Calculated properties

Hf in place of Zn at the 180° domain wall on (21-30) in wurtzite ZnO, an IDB* with a kink every 2½ cells, whose step moves those kinks, charge +2, one defect per 89 Å² of wall / r2SCAN+rVV10 (remark: not checked against measurements) / barrier for the same area of wall without the defect: 0.491 eV
amorphous InGaZnO4 (cooled at 3 K/ps), In atom (bonded to 5 O; 3.73 Å from the defect) at an O vacancy holding two H (charge 0; as two H on metals; the missing O was bonded to 2 In and 2 Zn; nearest metals In at 2.0 Å, Zn at 2.0 Å, Zn at 2.2 Å, In at 2.7 Å and Ga at 3.3 Å) / DFT (r2SCAN) (remark: not checked against measurements; a learned potential made the glass; with the core hole its sign may differ) / initial-state In 1s binding-energy shift (relative to its element's mean in the defect-free film): -0.03 eV / initial-state In 1s binding-energy shift (relative to the same atom without the defect): 0.18 eV
reaction Al(C2H5)(hfac)* → Al(C2H5)* + hfac* on Al/Cu-terminated θ-CuAl2(101), hfac: hexafluoroacetylacetonate / RPBE//rev-vdW-DF2 (remark: this method puts whole depositions too far uphill; the surface itself rearranges) / reaction energy (each species adsorbed separately): 1.15 eV
Sn(OH)3-NHSn(OH)3 + H2O reaction (aq, Sn–N cleavage, cluster model of oxidized Sn nitride surface), hydrolysis pathway, in pure water, 3 extra water molecules treated explicitly / LC-ωPBE-D3(BJ)/SMD//B3LYP-D4 (remark: this method missed its lab check; includes the metal's uptake of water; the metal may hold too few waters; forms with a further bridge, which can be much lower, were left out) / Gibbs energy of the reactant complex relative to the separated reactants (25 °C): -103.6 kJ/mol / Gibbs energy of the product complex relative to the separated reactants (25 °C): -109.1 kJ/mol
A-type La2O3, Ni replacing La, charge -1, spin 1, about C3v symmetry, nucleus: La with 7 O at 2.33 to 2.80 Å, 3.32 Å from the atom with the most spin, mean of 3 alike / hybrid DFT (HSE06) (remark: hardly checked against measurements for such a metal; the isotropic part lacks core polarization) / isotropic ¹³⁹La hyperfine coupling a: -1.19 MHz / axial ¹³⁹La hyperfine coupling b (A∥ = a + 2b): 0.22 MHz
C on O's site near the interface of amorphous Al2O3 on amorphous InGaZn4O7, 1.9 Å into the amorphous InGaZn4O7 from interface 1 / HISS (remark: one site in one model; a metastable level in HSE06; the glass itself may hold the carrier; includes a wider rearrangement of the stack; the same calculation in HSE06 missed its lab check) / transition level above valence band of amorphous InGaZn4O7 (+4/+3): 2.79 eV / transition level above valence band of amorphous InGaZn4O7 (+3/+2): 2.78 eV / transition level above valence band of amorphous InGaZn4O7 (+2/+1): 3.27 eV / transition level above valence band of amorphous InGaZn4O7 (+1/0): 2.58 eV / transition level above valence band of amorphous InGaZn4O7 (-1/-2): 2.89 eV
Ca-Zr co-doped wurtzite GaN with 16.7% Ca and 16.7% Zr on the cation sites, ε = 0% (biaxial), (0001) film, Ga32Ca8Zr8N48 SQS supercell, collective wurtzite-to-wurtzite inversion via the layered-hexagonal geometry / DFT (r2SCAN) (remark: the same calculation in r2SCAN+rVV10 missed its lab check; real films switch at far lower fields) / intrinsic coercive field from the path's steepest slope (forward): 27.1 MV/cm / intrinsic coercive field from the path's steepest slope (backward): 27.6 MV/cm
monoclinic ZrO2 (space group #14), Bi replacing Zr, charge 0, spin 1/2, about C1 symmetry, nucleus: O with 2 Zr at 2.05 to 2.14 Å and 1 Bi at 2.13 Å, 2.13 Å from the atom with the most spin / hybrid DFT (HSE06) (remark: this charge is never the stable one) / net p spin on the atom (in its PAW sphere): 0.094 electrons
amorphous HfO2 on an amorphous InGaZnO4 substrate, O atom (bonded to 2 Ga at 1.81 to 1.82 Å with an angle of 110°; 3.7 Å from the defect's centre; 4.4 Å into the amorphous InGaZnO4 from the interface) at a Ga vacancy with added 2 H (charge -1; 4.0 Å into the amorphous InGaZnO4 from the interface) in a stack / hybrid DFT (HSE06) (remark: one small model of the interface; includes a wider rearrangement of the stack; the passivant doesn't stay bonded at the defect) / intrinsic-atomic-orbital (IAO) charge of O (ground state): -0.82 e
reaction 2 Ni(EtCp)2(g) + 3/2 [AlCl3]2(g) + 5/2 H2(g) → Ni2Al3(s) + 4 cyclo[C(CHCH3)CHCHCHCH](g) + 9 HCl(g) / ωB97M(2) with measured sublimation enthalpies and rev-vdW-DF2's formation energy of the solid (remark: the same calculation in ωB97M-V missed its lab check) / reaction enthalpy at 298 K: 13.18 eV
a free-standing (001) film of 6 cation layers cut from monoclinic (P21/c) ZrO2, 2×1 cell, bare, doped with 2 Nd for Zr and 1 O vacancy per 54 Å² cell, dopants in the outermost cation layer / one-shot HSE06 on r2SCAN+rVV10 orbitals and geometries (remark: not checked against measurements; includes a lasting rearrangement of the host) / solution energy (taking up hexagonal Nd2O3 and giving off monoclinic ZrO2): -0.348 eV per Nd
hexagonal MoC (space group #187), Si hopping between interstitial positions / DFT (r2SCAN) / Bader charge of Si (at the transition state): 0.98 e / magnetic moment of Si (at the transition state): 0 μB / relaxation volume (at the transition state): 13.7 Å³ / shortest Si-C distance (at the transition state): 2.03 Å / shortest Si-Mo distance (at the transition state): 2.23 Å
Ar segregated at the Σ5 (310)[001] symmetric tilt grain boundary in bcc Mo, Γ = 1/0.78 atoms/nm² / DFT (r2SCAN) (remark: only its sign was checked against measurements) / Rice-Wang change in the work of separation per solute atom (negative if embrittling) (solute left where the cleavage finds it): -6.54 eV / change in the work of separation per area (solute left where the cleavage finds it): -1.34 J/m²
rutile GeO2, Mo replacing Ge, spin magnetic moments of 2 and 3 μB in charge states 0 and -1, respectively / DD-r2SCAN / transition level above valence band (0/-1): 4.10 eV / transition level below conduction band (0/-1): 0.90 eV
amorphous In-Ga-Zn oxide (In:Ga:Zn = 1:3:6), Zn atom (bonded to 4 O; 3.70 Å from the defect) at interstitial H (charge +1; as a hydroxyl; nearest metals Ga at 2.5 Å, Zn at 2.6 Å, In at 3.0 Å, Zn at 3.0 Å and Zn at 3.1 Å) / HSE06 on r2SCAN geometries (remark: such values missed their lab check; a learned potential made the glass) / quadrupole coupling C_Q of ⁶⁷Zn: 17.2 MHz
gas-phase dissociative ionization e⁻ + AlMe2(dmp) → AlMe(dmp) + CH3⁺ + 2 e⁻, dmp: 3-dimethylaminopropyl / CCSD(T)//ωB97X-D3(BJ) (remark: not checked against measurements) / thermochemical threshold energy at 0 K: 13.46 eV